DFT results

* Ba₂BN₂H in Pnma, No. 62: r2SCAN electrons per atom (filled shells, H 1s) 1.6, band centre from the valence band top (filled shells, H 1s) -1.35 eV
* Sc₄CoNi₂Au in R3̄m, No. 166: r2SCAN electrons per atom (filled shells, Au 5d) 9.5, band centre from the Fermi level (filled shells, Au 5d) -5.59 eV